Computed values

Formula, Space group, System, Theory, Maximum first-shell Ge–neighbour separation r_max [Å]
GeSe₃, P2₁/m, -0.8% (001) biaxial strain, r²SCAN+rVV10, 3.005